Relaxed structures from a DFT study of interstitial H near the interface of amorphous La2O3 on amorphous SiO2

They can include metastable forms and reference structures, such as a clean host or a free molecule. Learned potentials proposed many of the starting structures, and made any amorphous part.

A periodic cell (HLa36O124Si35, charge -1), relaxed in r2SCAN:
196
Lattice="11 0 0 0 11 0 0 0 26.0342" pbc="T T T"
O 5.7 8.119 0.123
Si 1.256 3.926 0.169
O 0.929 8.195 0.31
La 1.217 0.834 0.414
O 7.28 10.986 0.526
O 9.847 0.481 0.793
La 8.53 3.05 0.804
La 10.172 6.557 0.846
O 2.687 3.549 0.908
O 0.038 3.277 1.029
O 2.914 10.415 0.979
La 2.691 6.839 1.381
O 6.045 3.317 1.543
O 8.742 5.062 2.132
La 7.177 9.022 2.317
O 5.278 10.473 2.329
O 0.678 5.967 2.568
O 9.461 8.32 2.56
O 1.17 0.774 2.751
O 8.56 2.178 2.907
O 4.275 5.849 2.878
La 6.675 5.406 3.221
La 10.012 0.048 3.269
O 2.51 8.138 3.337
La 6.28 1.449 3.396
La 3.288 3.747 3.365
La 3.035 10.484 3.353
La 10.334 3.909 3.726
O 6.312 7.702 3.934
O 3.847 1.663 4.031
H 5.545 3.655 4.054
La 0.229 7.57 4.197
O 7.804 10.396 4.223
O 1.452 3.562 4.716
O 0.325 9.875 4.891
O 10.352 1.757 4.958
La 4.012 7.236 4.951
O 7.249 5.252 5.44
O 10.397 5.551 5.427
La 1.499 1.44 5.647
O 6.582 1.84 5.605
O 3.778 5.01 5.619
O 3.088 10.422 5.944
La 7.394 8.558 5.957
O 1.829 7.326 6.089
La 8.595 1.083 6.33
La 5.617 3.768 6.373
La 1.56 5.043 6.691
O 5.294 8.137 6.887
La 1.285 9.392 7.061
La 8.845 5.51 7.32
O 8.99 7.891 7.497
O 7.409 10.35 7.508
O 1.588 2.687 7.635
O 8.708 3.06 7.611
O 10.566 0.11 7.719
La 4.85 10.47 7.72
O 5.078 1.967 8.282
O 6.328 4.958 8.345
O 10.934 5.15 8.467
O 2.772 9.964 8.673
O 2.951 5.333 8.817
La 10.599 2.772 9.112
La 4.883 6.755 9.057
La 9.247 9.79 9.053
La 3.216 2.871 9.339
La 7.08 2.89 9.338
O 5.207 9.129 9.789
O 8.928 1.264 10.008
O 8.708 4.301 10.304
La 1.161 6.02 10.331
O 0.184 8.519 10.474
O 1.175 3.644 10.684
O 2.636 1.177 10.909
La 2.815 9.76 10.88
O 3.208 7.223 11.09
O 6.16 6.583 11.163
O 8.518 9.769 11.373
O 4.21 3.753 11.505
O 6.523 2.273 11.63
La 6.381 8.858 11.705
La 8.093 5.311 12.125
La 8.597 1.12 12.198
Si 5.402 3.114 12.427
O 4.776 10.492 12.439
La 2.009 2.568 12.54
O 10.664 6.207 12.615
La 10.302 8.715 12.59
La 4.283 6.06 12.744
O 0.051 1.417 13.049
O 1.554 9.672 13.084
O 6.029 4.389 13.19
O 1.965 5.019 13.191
O 8.843 3.31 13.283
O 4.583 2.056 13.412
O 8.201 7.629 13.375
Si 4.712 0.445 13.711
Si 0.583 5.585 13.799
O 5.681 7.691 13.907
O 9.508 10.657 14.02
O 3.328 0.181 14.524
Si 10.612 0.738 14.466
Si 2.054 10.162 14.523
O 6.092 0.278 14.591
Si 7.137 7.733 14.597
Si 9.482 3.449 14.74
O 10.771 4.461 14.672
O 0.955 6.808 14.873
O 0.867 0.028 15.254
O 9.986 2.008 15.329
O 3.527 6.298 15.399
O 2.542 8.849 15.365
O 7.333 9.105 15.465
O 8.321 4.06 15.725
O 7.443 6.544 15.668
Si 2.234 7.314 15.713
Si 6.705 10.515 15.89
O 5.664 4.721 16.176
Si 7.262 5.109 16.351
O 7.828 0.429 16.624
Si 4.248 5.373 16.58
O 5.475 10.314 16.93
O 3.137 4.249 16.96
O 2.076 7.264 17.331
O 0.955 2.868 17.738
O 4.484 6.38 17.83
Si 8.271 1.168 17.983
O 7.603 5.181 17.95
O 9.876 1.33 18.137
O 7.558 2.612 18.146
Si 2.362 3.523 18.181
Si 3.33 7.402 18.365
O 3.889 8.896 18.445
Si 5.151 9.887 18.444
O 3.36 2.369 18.703
Si 10.737 2.549 18.767
O 9.747 3.832 18.92
Si 8.126 3.955 18.867
O 6.465 9.15 19.093
O 4.755 0.2 19.309
O 7.787 0.355 19.279
O 1.915 4.571 19.345
O 2.877 6.942 19.819
Si 3.707 1.289 19.852
Si 7.554 9.953 19.998
O 0.341 2.185 20.236
O 8.997 9.258 20.252
O 2.37 0.527 20.35
O 7.57 4.086 20.377
Si 2.474 5.544 20.506
Si 1.044 1.034 21.149
O 4.351 2.142 21.076
O 3.788 4.797 21.059
O 0.251 8.229 21.197
O 10.973 10.839 21.254
Si 10.19 9.435 21.36
O 6.806 10.255 21.385
O 1.441 5.954 21.692
Si 4.337 3.54 21.893
Si 7.398 3.857 21.96
Si 1.276 7.499 22.223
O 2.777 8.153 22.165
O 7.961 2.403 22.437
O 5.825 3.899 22.359
O 1.56 1.616 22.571
O 8.106 5.05 22.772
O 9.474 9.376 22.794
Si 6.215 10.189 22.85
O 4.658 9.78 22.972
O 3.426 3.395 23.225
Si 3.812 8.437 23.354
O 6.274 0.643 23.549
O 4.886 7.281 23.668
O 0.784 7.734 23.738
O 7.059 9.124 23.72
Si 7.489 1.709 23.841
Si 2.394 2.251 23.825
Si 8.616 8.743 23.979
O 8.807 7.164 24.111
Si 8.18 5.664 24.271
O 8.724 0.87 24.492
O 3.002 8.715 24.739
O 0.857 10.308 24.68
O 3.319 1.369 24.808
O 1.296 2.992 24.785
O 6.94 2.782 24.875
O 6.682 5.853 24.913
Si 1.301 8.815 24.918
Si 5.411 6.864 25.183
O 9.099 4.9 25.301
O 9.025 9.357 25.417
La 4.85 3.613 25.747
O 4.312 5.874 25.809
Si 8.719 10.917 25.849
O 1.158 5.481 25.91
La 4.796 10.462 26.017

A periodic cell (HLa36O124Si35, charge -1), relaxed in r2SCAN:
196
Lattice="11 0 0 0 11 0 0 0 26.0342" pbc="T T T"
O 4.482 5.805 0.13
La 4.895 10.56 0.117
O 0.814 8.287 0.237
O 5.758 8.078 0.376
La 1.463 0.902 0.517
O 2.675 3.514 0.746
O 7.489 10.864 0.653
O 10.052 0.455 0.801
La 8.745 2.989 0.805
O 0.116 3.346 0.903
La 10.32 6.466 0.867
O 2.99 10.104 1.123
La 2.729 7.441 1.303
O 6.338 3.529 1.581
H 4.405 5.65 1.745
O 8.951 4.955 2.302
O 1.009 6.254 2.485
La 7.259 9.001 2.47
O 9.544 8.269 2.578
O 5.464 10.471 2.585
O 4.217 5.736 2.717
O 1.33 0.945 2.933
O 8.577 1.979 2.915
La 6.746 5.419 2.907
La 6.274 1.645 3.225
La 2.671 3.845 3.201
La 10.102 0.009 3.278
O 2.75 8.328 3.434
La 3.253 10.65 3.453
O 6.42 7.525 4.113
La 0.207 7.542 4.212
La 9.652 3.828 4.314
O 3.74 2.261 4.423
O 8.064 10.169 4.479
O 6.987 4.065 4.618
O 1.009 3.743 4.779
O 0.347 9.799 4.905
La 4.056 7.255 5.003
O 10.248 1.611 5.052
O 3.631 5.047 5.455
O 6.274 1.423 5.592
La 1.469 1.538 5.6
O 10.008 5.803 5.642
O 3.083 10.568 5.963
La 5.249 3.429 6.141
O 1.835 7.37 6.138
La 7.486 8.496 6.101
La 8.4 0.964 6.297
La 1.501 5.125 6.728
O 5.286 8.144 6.907
La 1.296 9.472 7.049
O 8.77 3.053 7.53
O 1.652 2.746 7.599
O 7.412 10.322 7.624
La 4.86 10.503 7.688
O 10.604 0.233 7.832
La 8.84 5.58 7.791
O 8.918 7.907 7.867
O 6.258 4.915 8.071
O 5.065 1.976 8.263
O 10.958 5.143 8.552
O 2.782 10.011 8.667
O 2.934 5.324 8.817
La 10.643 2.59 8.982
La 4.863 6.734 9.024
La 7.057 2.941 9.226
La 9.302 9.851 9.173
La 3.208 2.87 9.361
O 5.161 9.093 9.792
O 8.912 1.365 10.064
O 8.525 4.59 10.114
La 1.173 5.948 10.413
O 0.189 8.646 10.547
O 1.148 3.578 10.663
O 2.636 1.172 10.92
La 2.776 9.749 10.868
O 6.113 6.564 11.13
O 3.163 7.211 11.096
O 8.487 9.827 11.434
O 4.156 3.794 11.511
O 6.52 2.402 11.554
La 6.351 8.855 11.672
La 8.027 5.346 12.116
La 8.529 1.15 12.239
Si 5.375 3.163 12.399
O 4.792 10.5 12.439
La 1.978 2.55 12.543
O 10.632 6.229 12.621
La 10.292 8.748 12.646
La 4.244 6.085 12.76
O 0.003 1.433 13.04
O 1.549 9.701 13.103
O 5.985 4.425 13.197
O 1.919 5.032 13.157
O 8.834 3.365 13.264
O 4.6 2.065 13.371
O 8.175 7.602 13.365
Si 4.72 0.461 13.704
Si 0.556 5.61 13.804
O 5.663 7.701 13.893
O 9.493 10.674 14.058
O 3.332 0.211 14.517
Si 10.591 0.77 14.474
Si 2.05 10.201 14.536
O 6.092 0.313 14.601
Si 7.116 7.738 14.591
Si 9.457 3.49 14.735
O 10.751 4.496 14.689
O 0.953 6.839 14.864
O 0.87 0.092 15.252
O 9.949 2.044 15.318
O 3.514 6.334 15.4
O 2.519 8.89 15.392
O 7.335 9.126 15.423
O 8.29 4.089 15.715
O 7.409 6.571 15.693
Si 2.221 7.348 15.726
Si 6.69 10.514 15.892
O 5.642 4.738 16.178
Si 7.236 5.128 16.369
Si 4.23 5.399 16.581
O 7.79 0.411 16.676
O 3.109 4.285 16.945
O 5.444 10.255 16.898
O 2.067 7.285 17.342
O 0.958 2.877 17.709
O 4.473 6.398 17.832
Si 8.256 1.158 18.026
O 7.577 5.171 17.97
O 9.866 1.331 18.116
O 7.545 2.604 18.181
Si 2.363 3.528 18.168
Si 3.318 7.408 18.387
Si 5.157 9.877 18.435
O 3.886 8.897 18.488
O 3.382 2.372 18.639
Si 10.736 2.554 18.731
O 9.754 3.843 18.868
Si 8.131 3.951 18.884
O 6.486 9.161 19.071
O 4.787 0.216 19.267
O 7.811 0.358 19.346
O 1.936 4.546 19.364
Si 3.72 1.294 19.796
O 2.866 6.925 19.832
Si 7.569 9.927 20.017
O 0.343 2.19 20.195
O 9.019 9.221 20.217
O 2.373 0.521 20.25
O 7.651 4.066 20.42
Si 2.477 5.526 20.532
O 4.35 2.143 21.024
Si 1.057 1.022 21.076
O 3.795 4.795 21.102
O 0.343 8.256 21.135
O 10.975 10.838 21.184
Si 10.227 9.417 21.309
O 6.821 10.152 21.421
O 1.432 5.954 21.704
Si 4.364 3.513 21.89
Si 7.442 3.808 22.001
Si 1.321 7.517 22.21
O 2.871 8.05 22.239
O 5.86 3.845 22.336
O 1.606 1.581 22.484
O 8.003 2.354 22.483
O 9.508 9.352 22.741
O 8.115 4.999 22.843
Si 6.28 10.093 22.914
O 4.728 9.68 23.064
O 3.488 3.315 23.231
Si 3.842 8.376 23.482
O 6.368 0.553 23.606
O 0.746 7.869 23.673
Si 2.405 2.188 23.769
O 7.144 9.027 23.765
Si 7.568 1.644 23.895
O 4.853 7.215 23.941
Si 8.723 8.693 23.968
O 8.939 7.115 24.083
Si 8.243 5.655 24.32
O 8.814 0.835 24.557
O 1.291 2.987 24.651
O 0.918 10.458 24.699
O 3.287 1.285 24.772
O 2.938 8.72 24.785
O 7.025 2.707 24.942
Si 1.246 8.932 24.864
O 6.798 5.923 25.024
O 9.154 4.877 25.352
Si 5.493 6.821 25.417
O 9.188 9.322 25.379
La 4.88 3.364 25.84
O 1.227 5.543 25.768
Si 8.896 10.854 25.897
Si 1.298 3.979 26.016

A periodic cell (HLa36O124Si35, net moment 1 μB), relaxed in r2SCAN:
196
Lattice="11 0 0 0 11 0 0 0 26.0342" pbc="T T T"
Si 1.431 3.768 0.007
O 4.485 5.818 0
O 5.52 8.184 0.15
O 0.85 8.057 0.261
La 1.274 0.726 0.438
O 7.324 10.839 0.507
O 9.88 0.427 0.831
La 8.66 2.913 0.828
O 2.758 3.189 0.803
O 0.105 3.363 0.847
La 10.488 6.081 0.766
O 2.939 10.216 1.066
La 2.871 7.251 1.353
O 6.124 3.416 1.529
O 8.933 4.861 2.234
H 9.092 7.871 2.199
O 5.28 10.767 2.417
O 1.071 6.107 2.53
La 7.049 9.225 2.54
La 6.565 5.539 2.697
O 1.222 0.842 2.82
O 9.569 8.541 2.764
O 8.496 2.013 2.938
O 4.185 5.885 2.891
La 2.734 4.063 3.247
La 10.034 0.07 3.337
La 6.196 1.769 3.441
O 2.706 8.334 3.437
La 3.085 10.64 3.46
O 3.8 2.234 4.143
O 6.35 7.655 4.066
La 0.349 7.55 4.241
La 9.571 3.931 4.315
O 6.919 4.257 4.528
O 7.895 10.294 4.486
O 1.022 3.815 4.797
O 0.352 9.821 4.891
La 4.068 7.233 4.996
O 10.241 1.695 5.058
La 1.46 1.666 5.605
O 3.603 5.028 5.589
O 10.021 5.869 5.649
O 6.372 1.64 5.719
O 3.055 10.695 5.971
O 1.825 7.42 6.137
La 7.471 8.534 6.113
La 5.382 3.661 6.255
La 8.472 1.007 6.409
La 1.477 5.169 6.789
O 5.301 8.189 6.91
La 1.297 9.553 7.062
O 1.6 2.782 7.628
O 8.773 3.107 7.566
O 7.396 10.348 7.638
La 4.87 10.541 7.736
O 10.575 0.24 7.838
La 8.841 5.629 7.842
O 8.894 7.945 7.894
O 6.303 4.992 8.067
O 5.067 2.043 8.314
O 10.952 5.191 8.614
O 2.806 9.972 8.677
O 2.935 5.362 8.854
La 10.631 2.663 9.069
La 4.85 6.811 9.066
La 9.299 9.851 9.221
La 7.068 2.941 9.288
La 3.197 2.908 9.384
O 5.195 9.13 9.801
O 8.891 1.38 10.085
O 8.532 4.587 10.141
La 1.184 5.996 10.467
O 0.189 8.665 10.581
O 1.142 3.616 10.703
O 2.602 1.194 10.918
La 2.755 9.778 10.902
O 6.114 6.588 11.144
O 3.184 7.256 11.115
O 4.162 3.796 11.53
O 8.489 9.837 11.471
O 6.523 2.395 11.594
La 6.349 8.875 11.711
La 8.031 5.356 12.15
La 8.53 1.148 12.285
Si 5.375 3.166 12.427
O 4.763 10.515 12.438
La 1.978 2.567 12.571
O 10.627 6.235 12.645
La 10.291 8.753 12.694
La 4.252 6.097 12.782
O 0.017 1.427 13.062
O 1.558 9.696 13.137
O 5.989 4.433 13.214
O 1.925 5.059 13.156
O 8.857 3.368 13.268
O 4.592 2.071 13.397
O 8.171 7.594 13.373
Si 4.718 0.464 13.716
Si 0.56 5.616 13.82
O 5.661 7.708 13.91
O 9.507 10.672 14.086
Si 10.608 0.767 14.5
O 3.349 0.2 14.552
O 6.119 0.302 14.571
Si 7.117 7.729 14.605
Si 2.063 10.194 14.572
Si 9.473 3.486 14.744
O 10.776 4.482 14.697
O 0.951 6.841 14.88
O 0.884 0.092 15.281
O 9.954 2.04 15.333
O 3.514 6.318 15.407
O 2.522 8.88 15.429
O 7.358 9.118 15.422
O 8.299 4.087 15.71
O 7.399 6.559 15.7
Si 2.224 7.334 15.747
Si 6.688 10.499 15.877
O 5.644 4.709 16.171
Si 7.235 5.112 16.369
Si 4.227 5.36 16.573
O 7.768 0.385 16.696
O 5.408 10.222 16.833
O 3.101 4.24 16.912
O 2.067 7.244 17.361
O 0.947 2.829 17.711
O 4.472 6.34 17.839
Si 8.245 1.128 18.042
O 7.586 5.148 17.966
O 9.857 1.29 18.131
Si 2.357 3.488 18.14
O 7.54 2.578 18.179
Si 3.328 7.36 18.393
Si 5.154 9.837 18.375
O 3.894 8.85 18.476
O 3.385 2.343 18.624
Si 10.733 2.508 18.745
O 9.749 3.795 18.904
Si 8.126 3.923 18.878
O 6.506 9.131 18.97
O 4.801 0.177 19.212
O 1.934 4.516 19.329
O 7.802 0.335 19.371
Si 3.729 1.242 19.754
O 2.897 6.876 19.846
Si 7.55 9.873 19.971
O 2.387 0.458 20.205
O 0.358 2.129 20.203
O 8.994 9.168 20.195
O 7.602 4.046 20.401
Si 2.483 5.468 20.51
Si 1.072 0.931 21.042
O 4.367 2.065 21.002
O 3.775 4.706 21.095
O 0.271 8.15 21.138
O 10.993 10.745 21.14
Si 10.199 9.351 21.286
O 6.746 10.023 21.358
O 1.446 5.883 21.692
Si 4.36 3.429 21.867
Si 7.416 3.806 21.979
Si 1.281 7.437 22.188
O 2.787 8.092 22.186
O 5.836 3.801 22.356
O 1.634 1.43 22.477
O 8.001 2.37 22.484
O 9.493 9.319 22.729
O 8.067 5.027 22.793
Si 6.267 10.022 22.868
O 4.704 9.658 23.099
O 3.497 3.194 23.222
Si 3.793 8.339 23.41
O 6.386 0.496 23.521
Si 2.45 2.027 23.746
O 0.742 7.686 23.687
O 7.125 8.951 23.721
O 4.813 7.141 23.753
Si 7.532 1.623 23.86
Si 8.712 8.653 23.956
O 8.964 7.079 24.094
Si 8.22 5.643 24.282
O 8.791 0.855 24.546
O 3.333 1.12 24.745
O 1.348 2.794 24.676
O 0.843 10.246 24.718
O 2.936 8.618 24.767
O 6.916 2.638 24.924
Si 1.236 8.729 24.891
O 6.761 5.937 24.963
O 9.084 4.766 25.277
Si 5.439 6.857 25.255
O 9.142 9.321 25.354
La 4.881 3.579 25.694
O 1.52 5.332 25.78
Si 8.779 10.829 25.853
La 4.813 10.493 26.003

A periodic cell (HLa36O124Si35, charge +1), relaxed in r2SCAN:
196
Lattice="11 0 0 0 11 0 0 0 26.0342" pbc="T T T"
Si 1.425 3.818 0.03
La 4.815 10.47 -0.001
O 4.598 5.769 0.095
O 0.832 8.111 0.345
O 5.676 8.127 0.258
La 1.302 0.802 0.466
O 7.341 10.878 0.537
O 9.913 0.43 0.818
La 8.64 2.935 0.757
O 2.732 3.21 0.829
La 10.451 6.099 0.782
O 0.089 3.436 0.868
O 2.962 10.362 1.097
La 2.841 7.087 1.388
O 6.111 3.287 1.491
H 10.204 8.751 1.524
O 8.796 4.983 2.157
O 9.672 8.504 2.301
La 7.104 9.083 2.437
O 5.338 10.579 2.442
O 0.986 6.042 2.557
La 6.435 5.362 2.704
O 1.257 0.928 2.894
O 8.563 2.066 2.856
O 4.088 5.744 2.927
La 10.027 0.112 3.321
La 2.67 3.853 3.321
La 6.283 1.612 3.412
O 2.702 8.289 3.409
La 3.085 10.641 3.511
O 6.405 7.518 3.96
O 3.993 2.18 4.071
La 0.303 7.546 4.204
La 9.557 3.935 4.255
O 7.932 10.194 4.318
O 6.9 4.107 4.49
O 0.958 3.687 4.888
O 0.31 9.792 4.864
La 4.034 7.136 4.968
O 10.089 1.679 5.061
O 3.566 4.918 5.602
O 9.96 5.871 5.585
O 6.357 1.486 5.71
La 1.222 1.537 5.834
O 1.806 7.343 6.046
O 2.954 10.714 5.998
La 7.438 8.533 6.076
La 5.338 3.518 6.207
La 8.453 1.023 6.52
La 1.444 5.123 6.795
O 5.267 8.184 6.826
La 1.279 9.421 7.074
O 8.727 3.136 7.561
O 7.355 10.294 7.619
O 10.609 0.163 7.707
O 1.481 2.797 7.748
La 4.847 10.521 7.724
La 8.794 5.632 7.802
O 8.884 7.945 7.829
O 6.269 4.965 8.051
O 5.011 2.024 8.283
O 10.91 5.258 8.618
O 2.794 9.832 8.666
O 2.9 5.402 8.847
La 4.829 6.809 9.061
La 10.546 2.836 9.227
La 9.31 9.821 9.196
La 7 2.969 9.282
La 3.163 2.944 9.405
O 5.205 9.131 9.776
O 8.84 1.354 10.022
O 8.579 4.521 10.136
La 1.175 6.088 10.47
O 0.153 8.611 10.534
O 1.137 3.684 10.749
O 2.592 1.218 10.914
La 2.788 9.805 10.907
O 6.13 6.573 11.11
O 3.199 7.283 11.128
O 8.492 9.821 11.431
O 4.149 3.811 11.539
O 6.506 2.413 11.582
La 6.353 8.859 11.695
La 8.029 5.353 12.143
La 8.496 1.137 12.249
Si 5.368 3.18 12.431
O 4.799 10.54 12.419
La 1.978 2.588 12.602
O 10.639 6.252 12.642
La 10.275 8.752 12.685
La 4.239 6.103 12.807
O 10.997 1.442 13.016
O 1.551 9.688 13.103
O 8.835 3.358 13.241
O 5.989 4.449 13.208
O 1.932 5.069 13.195
O 4.594 2.083 13.4
O 8.166 7.595 13.359
Si 4.726 0.473 13.711
Si 0.554 5.626 13.833
O 5.661 7.712 13.892
O 9.489 10.683 14.037
O 3.336 0.201 14.507
Si 10.59 0.779 14.456
Si 2.05 10.196 14.54
O 6.11 0.311 14.588
Si 7.114 7.734 14.597
Si 9.446 3.484 14.723
O 10.745 4.486 14.677
O 0.928 6.845 14.903
O 0.869 0.104 15.229
O 9.937 2.038 15.303
O 3.501 6.345 15.424
O 2.499 8.894 15.411
O 7.351 9.124 15.408
O 8.265 4.079 15.683
O 7.396 6.559 15.684
Si 2.204 7.354 15.759
Si 6.683 10.499 15.888
O 5.62 4.735 16.174
Si 7.219 5.114 16.357
Si 4.208 5.386 16.594
O 7.768 0.37 16.716
O 5.405 10.214 16.844
O 3.081 4.268 16.931
O 2.053 7.285 17.373
O 0.935 2.856 17.727
O 7.579 5.143 17.95
O 4.448 6.36 17.866
Si 8.246 1.123 18.058
O 9.857 1.3 18.137
O 7.532 2.57 18.184
Si 2.345 3.512 18.161
Si 3.308 7.39 18.415
Si 5.156 9.852 18.393
O 3.89 8.873 18.508
O 3.375 2.363 18.632
Si 10.724 2.521 18.758
O 9.731 3.8 18.923
Si 8.11 3.924 18.873
O 6.509 9.144 18.986
O 4.809 0.203 19.219
O 7.82 0.334 19.399
O 1.929 4.532 19.361
Si 3.736 1.268 19.761
O 2.855 6.915 19.867
Si 7.552 9.874 19.996
O 2.401 0.485 20.236
O 0.357 2.145 20.215
O 8.995 9.167 20.25
O 7.565 4.06 20.39
Si 2.475 5.497 20.532
O 4.374 2.104 21.004
Si 1.077 0.955 21.057
O 3.792 4.758 21.098
O 0.292 8.17 21.215
O 0.005 10.762 21.15
Si 10.215 9.372 21.32
O 6.724 10.011 21.376
O 1.454 5.893 21.74
Si 4.36 3.47 21.863
Si 7.406 3.821 21.967
Si 1.298 7.44 22.257
O 2.82 8.064 22.277
O 5.835 3.823 22.381
O 1.62 1.456 22.505
O 8 2.382 22.466
O 8.07 5.048 22.77
O 9.522 9.372 22.774
Si 6.272 10.016 22.892
O 3.481 3.243 23.213
O 4.719 9.641 23.192
O 6.395 0.496 23.532
Si 3.819 8.313 23.501
O 7.144 8.949 23.738
Si 7.537 1.632 23.838
Si 2.443 2.077 23.753
O 0.772 7.699 23.766
O 4.848 7.126 23.861
Si 8.732 8.668 23.967
O 9.007 7.095 24.095
Si 8.278 5.645 24.253
O 8.793 0.87 24.548
O 1.348 2.856 24.692
O 3.349 1.198 24.766
O 0.898 10.27 24.773
O 6.927 2.662 24.893
O 2.971 8.596 24.874
O 6.863 5.946 25.023
Si 1.262 8.75 24.963
O 9.172 4.761 25.216
Si 5.523 6.824 25.334
O 9.125 9.322 25.391
La 4.857 3.508 25.666
O 1.547 5.388 25.828
Si 8.787 10.853 25.858

A periodic cell (HLa36O124Si35, charge -1), relaxed in r2SCAN:
196
Lattice="11 0 0 0 11 0 0 0 26.0342" pbc="T T T"
Si 1.304 3.886 0.057
O 5.5 8.142 0.087
La 4.86 10.44 0.053
O 0.846 8.192 0.293
La 1.29 0.84 0.46
O 7.361 10.825 0.548
O 9.92 0.403 0.821
La 8.706 2.937 0.835
O 2.697 3.386 0.812
O 0.091 3.167 0.854
La 10.153 6.5 0.992
O 2.959 10.376 1.077
La 2.723 7.053 1.335
H 7.723 6.979 1.356
O 6.071 3.304 1.559
O 8.901 4.818 2.295
O 5.353 10.577 2.445
La 7.286 8.991 2.459
O 0.887 6.138 2.603
O 9.64 8.473 2.719
La 6.535 5.395 2.756
O 1.281 0.898 2.893
O 8.537 1.957 2.923
O 4.14 5.791 2.875
La 2.76 3.912 3.286
La 10.07 10.993 3.308
La 6.281 1.56 3.435
O 2.669 8.277 3.395
La 3.114 10.57 3.451
O 3.963 2.207 4.138
O 6.412 7.529 4.057
La 9.613 3.88 4.303
La 0.269 7.592 4.257
O 7.957 10.236 4.491
O 6.99 4.109 4.601
O 1.048 3.698 4.838
La 4.055 7.187 4.941
O 0.448 9.912 4.951
O 10.206 1.64 5.065
La 1.377 1.533 5.648
O 3.63 4.977 5.583
O 10.059 5.799 5.684
O 6.309 1.443 5.77
O 3.133 10.617 5.955
La 7.458 8.492 6.085
La 5.375 3.534 6.204
O 1.871 7.382 6.167
La 8.47 0.956 6.405
La 1.49 5.118 6.758
O 5.295 8.145 6.889
La 1.373 9.493 7.079
O 8.774 3.065 7.576
O 1.602 2.735 7.652
O 7.422 10.295 7.662
La 4.908 10.569 7.658
O 10.605 0.216 7.82
La 8.86 5.592 7.802
O 8.922 7.909 7.848
O 6.307 4.951 8.064
O 5.076 2.018 8.324
O 10.966 5.154 8.603
O 2.823 10.15 8.681
O 2.948 5.329 8.859
La 4.87 6.758 9.012
La 10.636 2.648 9.068
La 9.33 9.813 9.178
La 7.07 2.943 9.273
La 3.197 2.865 9.385
O 5.165 9.097 9.796
O 8.902 1.358 10.081
O 8.558 4.571 10.145
La 1.198 5.979 10.437
O 0.201 8.604 10.538
O 1.155 3.595 10.714
La 2.842 9.787 10.873
O 2.654 1.191 10.984
O 6.14 6.563 11.123
O 3.195 7.243 11.104
O 8.52 9.811 11.441
O 4.175 3.798 11.534
O 6.54 2.405 11.593
La 6.378 8.849 11.661
La 8.05 5.343 12.137
La 8.535 1.131 12.259
Si 5.392 3.172 12.427
O 4.841 10.525 12.424
La 1.992 2.57 12.588
O 10.645 6.228 12.643
La 10.32 8.741 12.651
La 4.266 6.097 12.756
O 0.012 1.424 13.039
O 1.585 9.691 13.102
O 6.004 4.438 13.219
O 1.947 5.057 13.17
O 8.857 3.354 13.271
O 4.619 2.076 13.404
O 8.198 7.603 13.369
Si 4.757 0.467 13.703
Si 0.576 5.611 13.819
O 5.683 7.715 13.888
O 9.524 10.656 14.076
O 3.38 0.184 14.521
Si 10.617 0.761 14.476
Si 2.084 10.192 14.535
O 6.141 0.317 14.585
Si 7.135 7.74 14.591
Si 9.483 3.478 14.74
O 10.787 4.475 14.691
O 0.961 6.833 14.887
O 0.911 0.099 15.244
O 9.973 2.032 15.326
O 3.534 6.33 15.407
O 2.534 8.882 15.404
O 7.359 9.12 15.432
O 8.318 4.091 15.716
O 7.416 6.565 15.687
Si 2.238 7.34 15.737
Si 6.716 10.514 15.884
O 5.662 4.725 16.191
Si 7.257 5.124 16.368
Si 4.248 5.389 16.584
O 7.812 0.403 16.683
O 3.12 4.279 16.945
O 5.45 10.267 16.868
O 2.083 7.27 17.353
O 0.969 2.862 17.733
O 4.493 6.387 17.837
Si 8.268 1.161 18.029
O 7.611 5.177 17.967
O 9.879 1.318 18.144
O 7.569 2.614 18.159
Si 2.371 3.533 18.173
Si 3.341 7.401 18.387
Si 5.163 9.881 18.402
O 3.898 8.896 18.462
O 3.394 2.386 18.658
Si 10.752 2.537 18.761
O 9.773 3.829 18.898
Si 8.151 3.951 18.881
O 6.495 9.17 19.032
O 4.793 0.216 19.238
O 7.791 0.385 19.353
O 1.937 4.564 19.356
Si 3.739 1.292 19.794
O 2.904 6.93 19.841
Si 7.547 9.945 20.004
O 0.359 2.166 20.225
O 8.995 9.249 20.22
O 2.399 0.516 20.262
O 7.647 4.056 20.41
Si 2.498 5.53 20.527
O 4.395 2.127 21.021
Si 1.081 0.992 21.097
O 3.811 4.774 21.076
O 0.237 8.187 21.157
O 0.012 10.795 21.2
Si 10.194 9.411 21.323
O 6.764 10.149 21.391
O 1.468 5.949 21.712
Si 4.392 3.505 21.869
Si 7.458 3.794 21.992
Si 1.264 7.503 22.214
O 2.748 8.193 22.174
O 5.875 3.862 22.342
O 1.635 1.537 22.515
O 7.985 2.324 22.462
O 8.177 4.944 22.843
O 9.471 9.371 22.753
Si 6.24 10.097 22.889
O 4.679 9.721 23.063
O 3.512 3.304 23.211
Si 3.765 8.412 23.399
O 6.339 0.551 23.587
O 4.76 7.184 23.691
O 0.732 7.767 23.71
O 7.095 9.017 23.728
Si 2.442 2.177 23.78
Si 7.537 1.637 23.88
O 8.887 7.102 24.04
Si 8.672 8.677 23.954
Si 8.2 5.648 24.31
O 8.782 0.825 24.543
O 1.343 2.995 24.654
O 0.854 10.345 24.707
O 3.33 1.296 24.799
O 6.675 5.895 24.841
O 2.932 8.692 24.768
O 6.982 2.703 24.92
Si 1.234 8.829 24.912
Si 5.376 6.828 25.188
O 9.049 4.909 25.42
O 9.126 9.29 25.375
La 4.861 3.53 25.716
O 1.225 5.46 25.946
O 4.386 5.784 25.918
Si 8.801 10.821 25.867
